DFT results

cubic PtAl2 (Fm-3m, no. 225), cubic fluorite phase, [210] tensile loading, zero lateral and shear stresses by r²SCAN (remark: not checked against measurements; approximate; only a few wavevectors were tested) → elastic-instability-limited theoretical strength (true stress) 9.46 GPa, tensile ε_eng at instability onset 8.3 %
rhombohedral GeTe (R3m, no. 160), polar rhombohedral structure, in uniaxial strain normal to (11-20), lateral lattice held by r²SCAN (remark: not checked against measurements; approximate; only a few wavevectors were tested) → elastic-instability-limited theoretical strength (true stress) 3.36 GPa, tensile ε_eng at instability onset 4.3 %
VAl3 (I4/mmm), D022 structure, in tension along [100], other stresses relaxed by r²SCAN (remark: not checked against measurements; run without spin, though a magnetic state lies lower at the highest stress; approximate; only a few wavevectors were tested) → σ_true at first loss of stability (by phonon softening) 21.4 GPa, tensile ε_eng at instability onset 13.6 %